First-principles data

| crystal | space group | method | result |
|---|---|---|---|
| potassium vanadium fluoride KVF4 | Cmcm, orthorhombic | r²SCAN+U | mass per unit volume 3.01 g/cc |
| FeTi2O5 (iron dititanate) | Cmcm, orthorhombic | GGA-PBE | mass per unit volume 4.11 g/cc; energy above the convex hull of competing phases 48 meV per atom; cohesive energy of the solid 6.40 eV per atom |
| CsHgMnCl5 | Imma | r²SCAN+rVV10 | mass per unit volume 4.24 g/cc; energy above the convex hull of competing phases 55 meV per atom; cohesive energy of the solid 2.97 eV per atom |
| MnCo3 intermetallic | Pmmn, orthorhombic | r2SCAN meta-GGA | mass per unit volume 8.27 g/cc; cohesive energy of the solid 4.28 eV per atom; DOS(E_F) 0.863 per eV per atom |